Computed values

* the gas-phase dissociative electron attachment e⁻ + ScH(vinyl)2 → Sc(vinyl)2⁻ (rearranged) + H: CCSD(T)//ωB97X-D3(BJ) (remark: not checked against measurements; spin-contaminated) thermochemical threshold at 0 K 2.65 eV